HSE06 predicts that a Si vacancy near the nitrided SiO2/4H-SiC interfaces on both polar faces (6.4 Å into the 4H-SiC from interface 2, the C face, (000-1), of 4H-SiC against nitrided SiO2, at a site bonded to 4 C) (remark: one site in one model; the defect moves or rebonds away from this site; this method missed its lab check; includes rebonding) has an optical transition level for charge +1 → 0 above EV of 4H-SiC of 2.64 eV, an E(q = 0, geometry of q = +1) − E(q = 0, relaxed geometry) of 0.60 eV, an optical transition level for charge 0 → +1 above EV of 4H-SiC of 1.48 eV, an E(q = +1, geometry of q = 0) − E(q = +1, relaxed geometry) of 0.55 eV and a total mass-weighted displacement, +1/0 of 10.8 amu^½ Å.